Calculated properties

## (2×2)-O_fcc/Ir(111) at θ_O = 0.25, surface Ir atom (bonded to 9 Ir, and to Cl of the adsorbate; 1.2 Å below the adsorbate-free surface's top heavy atom) beside intact adsorbed SiMe3Cl, areal coverage of 0.98 per square nanometer
r²SCAN ΔSCF on r²SCAN+rVV10 geometries results
remark: its lab check passed, but had no case like this; at best metastable, as a reacted form is lower
core-level Ir 4f7/2 binding energy (from the Fermi level, calibrated to one measured line): 60.33 eV
core-level Ir 4f7/2 binding-energy shift (relative to the substrate's own line): -0.48 eV
initial-state part of the Ir 4f7/2 shift (relative to the substrate's own line): -0.49 eV
final-state (screening) part of the Ir 4f7/2 shift (relative to the substrate's own line): 0.01 eV

## H-covered Si(100)-p(2×1) with all dimers doubly occupied (one H per dimer Si), Ir atom (in C10H14IrO4; bonded to 4 O, and to Si of the surface) of the adsorbed product of the step Si-H* + Ir(acac)3 → Si-Ir(acac)2* + Hacac, areal coverage of 0.85 per square nanometer
PBEsol ΔSCF on r²SCAN+rVV10 geometries results
remark: its lab check passed, but had no case like this; its calibration, in a metal, may not carry over; the product may have lower forms; less sure for a transition metal in a compound
core-level Ir 4f7/2 binding energy (from the vacuum level of the adsorbate-free surface, calibrated to one measured line): 66.06 eV

## hydroxylated alpha-phase Al2O3 (0001) with 15.3 × 10¹⁴ bridging OH groups per cm², Ir atom (in C10H14IrO4; bonded to 3 O, and to 3 O of the surface) of the adsorbed product of the step O-H* + Ir(acac)3 → O-Ir(acac)2* + Hacac, areal coverage of 0.73 per square nanometer
r²SCAN ΔSCF on r²SCAN+rVV10 geometries results
remark: its lab check passed, but had no case like this; its calibration, in a metal, may not carry over; the product may have lower forms; less sure for a transition metal in a compound
core-level Ir 4f7/2 binding energy (from the vacuum level of the adsorbate-free surface, calibrated to one measured line): 66.53 eV

## α-cristobalite SiO2(101) slab with single (Q3) silanols at a coverage of 4.9 nm⁻², Ir atom (in C8H12Ir; bonded to 4 C, and to 2 O of the surface) of the adsorbed product of the step O-H* + Ir(EtCp)(cod) → O-Ir(cod)* + EtCpH (cod = 1,5-cyclooctadiene), areal coverage of 0.61 per square nanometer
HSE06 ΔSCF on r²SCAN+rVV10 geometries results
remark: its lab check passed, but had no case like this; its calibration, in a metal, may not carry over; the product may have lower forms; less sure for a transition metal in a compound
core-level Ir 4f7/2 binding energy (from the vacuum level of the adsorbate-free surface, calibrated to one measured line): 66.43 eV